Computed values

Task: estimate the DFT-r2SCAN result for a (010)-oriented Fe₂YLaCGe₂ surface (Cm) (10.0 Å slab) (remark: doubtful).
Answer: magnetic moment 0.40 μB per atom